Simulation summary

DFT-r2SCAN run on LiSmCu₂P₂ (P3̄m1), element: Li (remark: 4f levels left out) finished: computed band gap after complete Li removal = 0.00 eV